First-principles data

| formula | symmetry | case | functional | mean outward relaxation of the nearest neighbours around the defect [Å] | largest displacement of a host atom [Å] |
|---|---|---|---|---|---|
| ordered WS1.5Se0.5 | P3m1, trigonal | neutral vacancy on the W sublattice (next to 6 S), 24-atom cell | PBE+D3(BJ) | 0.014 | 0.089 |
| BCWZr | R3m, rhombohedral | neutral vacancy on the Zr sublattice, 28-atom cell | DFT (PBE) | -0.039 | 0.135 |